Computed values

| formula | symmetry | system | functional | remark | result |
|---|---|---|---|---|---|
| Mo3Ir2NiSi3 | #156 | - | DFT (r2SCAN) | - | bulk modulus B0 203 GPa |
| Rh4Fe | #166 | - | PET-OMat-S (machine-learned potential) | - | volume 13.7 Å³ per atom |
| MoReIrGe | #216 | constrained to the MoMnIrGe lattice | rSCAN | - | electronic density of states near the Fermi level (within about 0.2 eV) 0.944 states/eV per atom; mean Fermi speed 2.969 10⁵ m/s |
| ordered Ga0.8Al0.2P0.4As0.6 | #44 | biaxial ε∥ = -2.4%, (010) plane | DFT (r2SCAN) | - | longest Ga–X distance (X = first-shell neighbor) 2.425 Å; perpendicular strain ε⊥ along the (010) normal 1.422 % |
| UWN4 | P4/mmm | - | DFT (r2SCAN) | without LO-TO splitting | maximum zone-center phonon frequency (no LO-TO splitting) 752 cm^-1 |
| Pt3RuNi4 | #25 | - | DFT-PBEsol | - | electronic density of states near the Fermi level (within about 0.2 eV) 1.582 states/eV per atom; near-EF spin polarization -40.26 %; Hill-averaged shear modulus GH 98.92 GPa; modulus of elasticity (Hill average) 263.3 GPa; largest single-site spin moment (m_max) 0.644 Bohr magnetons; νH 0.331 |
| CdHgZn2S4 | Pm | - | DFT-PBEsol | - | formation energy per atom -0.59 eV atom⁻¹ |
| cubic strontium nickelate | - | - | hybrid DFT (HSE06) | - | computed energy gap 0.00 eV |
| Zr2Nb4TaMoGe4 | I4mm | - | hybrid DFT (HSE06) | - | electronic density of states near the Fermi level (within about 0.4 eV) 0.435 states/eV per atom |
| In3PbBi | #11 | - | MS0 | - | volume 28.3 Å³ per atom |
| FePd2Pt5 | #139 | 1.5 GPa | DFT (r2SCAN) | - | electronic density of states near the Fermi level (within about 0.2 eV) 0.804 states/eV per atom; near-EF spin polarization 1.98 %; largest single-site spin moment (m_max) 3.490 Bohr magnetons |
| Ba3SnO5 | #215 | - | hybrid DFT (HSE06) | - | volume 20.5 Å³ per atom |